DFT results

crystal	space group	functional	result
FePd3Al4	P4/mmm	DFT-r2SCAN	electrons per atom (filled shells, Fe 3d) 7.1; band centre from the Fermi level (filled shells, Fe 3d) -1.69 eV; electrons per atom (filled shells, Pd 4d) 9.4; band centre from the Fermi level (filled shells, Pd 4d) -4.14 eV; electrons per atom (filled shells, Al 3p) 2.2; band centre from the Fermi level (filled shells, Al 3p) -4.23 eV
RbSb2O4(PO4)	C2/c	DFT-r2SCAN	electrons per atom (filled shells, Rb 4p) 6.0; band centre from the valence band top (filled shells, Rb 4p) -7.95 eV; electrons per atom (filled shells, Sb 5s) 0.7; band centre from the valence band top (filled shells, Sb 5s) -8.25 eV; electrons per atom (filled shells, Sb 5p) 1.1; band centre from the valence band top (filled shells, Sb 5p) -4.93 eV
Gd$_{10}$O$_3$Si$_8$	P6/mmm, hexagonal	DFT-r2SCAN	electrons per atom (filled shells, Gd 5d) 2.0; band centre from the Fermi level (filled shells, Gd 5d) -2.86 eV; electrons per atom (filled shells, Gd 4f) 7.1; band centre from the Fermi level (filled shells, Gd 4f) -5.48 eV; electrons per atom (filled shells, Si 3p) 3.0; band centre from the Fermi level (filled shells, Si 3p) -2.85 eV
LaNa$_3$Te$_6$Y$_2$	C2/m, monoclinic	r²SCAN+rVV10	electrons per atom (filled shells, La 5d) 1.8; electrons per atom (filled shells, La 4f) 0.2; band centre from the valence band top (filled shells, La 4f) -0.98 eV; electrons per atom (filled shells, Y 4d) 1.8; electrons per atom (filled shells, Te 5s) 1.7; band centre from the valence band top (filled shells, Te 5s) -10.06 eV
PtSr$_2$Zn$_3$	Fmmm, orthorhombic	DFT-r2SCAN	electrons per atom (filled shells, Pt 5d) 9.5; band centre from the Fermi level (filled shells, Pt 5d) -2.87 eV; electrons per atom (filled shells, Zn 3d) 10; band centre from the Fermi level (filled shells, Zn 3d) -7.43 eV
IrMgPdSc	P4mm, tetragonal	DFT-r2SCAN	electrons per atom (filled shells, Sc 3d) 1.9; band centre from the Fermi level (filled shells, Sc 3d) -2.78 eV; electrons per atom (filled shells, Ir 5d) 8.3; band centre from the Fermi level (filled shells, Ir 5d) -2.81 eV; electrons per atom (filled shells, Pd 4d) 9.5; band centre from the Fermi level (filled shells, Pd 4d) -3.54 eV
BrINb$_2$S$_2$	Imm2, orthorhombic	r²SCAN+rVV10	electrons per atom (filled shells, Br 4p) 5.3; band centre from the valence band top (filled shells, Br 4p) -4.22 eV
CuGa$_{12}$Y$_3$	P4/mmm, tetragonal	DFT-r2SCAN	electrons per atom (filled shells, Y 4d) 2.4; band centre from the Fermi level (filled shells, Y 4d) -2.64 eV; electrons per atom (filled shells, Cu 3d) 9.7; band centre from the Fermi level (filled shells, Cu 3d) -3.40 eV; electrons per atom (filled shells, Ga 4s) 1.1; band centre from the Fermi level (filled shells, Ga 4s) -6.04 eV
AuI$_4$Li	P2$_1$/c, monoclinic	r²SCAN+rVV10	electrons per atom (filled shells, Au 5d) 9.4; band centre from the valence band top (filled shells, Au 5d) -4.08 eV; electrons per atom (filled shells, I 5p) 5.3; band centre from the valence band top (filled shells, I 5p) -1.68 eV
beta-Cu$_2$O$_7$V$_2$	C2/c, monoclinic	r²SCAN+U	electrons per atom (filled shells, Cu 3d) 9.1; band centre from the valence band top (filled shells, Cu 3d) -3.09 eV; electrons per atom (filled shells, V 3d) 2.9; band centre from the valence band top (filled shells, V 3d) -3.32 eV; electrons per atom (filled shells, O 2p) 4.9; band centre from the valence band top (filled shells, O 2p) -2.54 eV
MgNbRu$_2$	Fm$\bar{3}$m, cubic	DFT-r2SCAN	electrons per atom (filled shells, Nb 4d) 4.1; band centre from the Fermi level (filled shells, Nb 4d) -2.67 eV; electrons per atom (filled shells, Ru 4d) 7.5; band centre from the Fermi level (filled shells, Ru 4d) -2.11 eV
Al$_2$GaSc$_2$	Amm2, orthorhombic	DFT-r2SCAN	electrons per atom (filled shells, Al 3p) 2.3; band centre from the Fermi level (filled shells, Al 3p) -2.83 eV
RhSc$_6$Te$_2$	P$\bar{6}$2m, hexagonal	DFT-r2SCAN	electrons per atom (filled shells, Te 5p) 4.6; band centre from the Fermi level (filled shells, Te 5p) -4.62 eV
NdRbS$_2$	R$\bar{3}$m, rhombohedral	r²SCAN+rVV10	electrons per atom (filled shells, Rb 4p) 6.0; band centre from the valence band top (filled shells, Rb 4p) -9.92 eV; electrons per atom (filled shells, Nd 5d) 1.8; electrons per atom (filled shells, S 3p) 4.9; band centre from the valence band top (filled shells, S 3p) -1.21 eV
Sr2Au12Zn5	R-3m	DFT-r2SCAN	electrons per atom (filled shells, Au 5d) 9.8; band centre from the Fermi level (filled shells, Au 5d) -4.68 eV; electrons per atom (filled shells, Zn 3d) 10; band centre from the Fermi level (filled shells, Zn 3d) -7.73 eV
Pd$_2$SnY$_2$	Cmmm, orthorhombic	DFT-r2SCAN	electrons per atom (filled shells, Y 4d) 1.9; band centre from the Fermi level (filled shells, Y 4d) -2.47 eV; electrons per atom (filled shells, Pd 4d) 9.3; band centre from the Fermi level (filled shells, Pd 4d) -3.40 eV; electrons per atom (filled shells, Sn 5s) 1.4; band centre from the Fermi level (filled shells, Sn 5s) -7.57 eV